Computed values

compound	symmetry	case	theory	remark	result
Si	Fd-3m	interstitial K at the 90° Shockley partial, Burgers vector 1/6⟨112⟩, line along ⟨110⟩, glide plane (111), core structure: glide set, with the double-period reconstruction, one defect per 15.4 Å of line	HSE06 on r2SCAN geometries	not checked against measurements	most stable charge state (at the core, Fermi level at mid-gap) 1 e; most stable charge state (in the bulk, Fermi level at mid-gap) 1 e; transition level above the bulk valence band (+1/-1, in the bulk) 0.87 eV
interstitial Ga atom in amorphous hydrogenated silicon nitride, a-SiN:H, containing 20 at.% H	-	Fermi level at mid-gap	r2SCAN meta-GGA	not checked against measurements; the glass is a bond-switching model; the guest binds to a flaw of the glass in some cells	most stable charge state 1 e
an extra Li atom in organosilicate glass (SiCOH) with CH2 as a quarter of its bridges	-	Fermi level at mid-gap	PBEsol on r2SCAN geometries	not checked against measurements; the glass is a bond-switching model	most stable charge state 1 e
single interstitial Cs atom in a-Al2O3	-	Fermi level at mid-gap	PBEsol on r2SCAN geometries	not checked against measurements; a learned potential made the glass	most stable charge state 1 e
extra Zn atom in densified amorphous SiO2	-	Fermi level at mid-gap	r2SCAN+rVV10 on r2SCAN geometries	not checked against measurements; the glass is a bond-switching model; no lower charge was tried	most stable charge state 0.00 e
GaAs	F-43m	Mg on Ga's site at the As core of the 30° Shockley partial, Burgers vector 1/6⟨112⟩, line along ⟨110⟩, glide plane (111), core structure: glide set, with its core atoms paired along the line, one defect per 16.0 Å of line	HSE06 on r2SCAN geometries	not checked against measurements	most stable charge state (at the core, Fermi level at mid-gap) -1 e; most stable charge state (in the bulk, Fermi level at mid-gap) -1 e
single interstitial Na atom in a-Al3O3N	-	Fermi level at mid-gap	DD-PBE0 on r2SCAN geometries	not checked against measurements; a learned potential made the glass	most stable charge state 1 e
additional Ru atom in carbon-doped oxide (SiCOH) with one methyl per Si atom	-	Fermi level at mid-gap	r2SCAN meta-GGA	not checked against measurements; the glass is a bond-switching model; a higher charge may be more stable	most stable charge state 0.00 e